gaseous In(CH2Ph)Cl2 (name: (benzyl)dichloroindium) was studied in binary-encounter-Bethe (BEB) theory on Hartree-Fock orbitals with an ωB97M-V threshold (remark: not checked against measurements), where its total electron ionization cross section at 10 eV equals 0.313 Å², its total electron ionization cross section at 12 eV equals 1.05 Å², its total electron ionization cross section at 15 eV equals 3.59 Å², its total electron ionization cross section at 20 eV equals 8.82 Å², its total electron ionization cross section at 30 eV equals 16.2 Å² and its total electron ionization cross section at 50 eV equals 22.7 Å². the gas-phase dissociative ionization e⁻ + SbMe → Sb + CH3⁺ + 2 e⁻ was studied in CCSD(T)//ωB97X-D3(BJ) (remark: not checked against measurements), where its thermodynamic energy threshold E_thr at 0 K equals 11.78 eV.